First-principles data

At the M08-SO level, a neutral Mn-on-Cr antisite in Mn2Cr3AlS8 in R-3m (28-atom cell) shows a theoretical largest energy gap near the Fermi level of 0.996 eV, a theoretical HOMO-LUMO gap of 0.000 eV, a total magnetic moment per cell of 1 μB and a largest on-site spin moment of 4.550 μB. According to HSE06 hybrid DFT, monoclinic Co$_{3}$Ge$_{4}$ in C2/m, monoclinic has a density of states within about 0.4 eV of the Fermi energy of 0.470 states/eV per atom.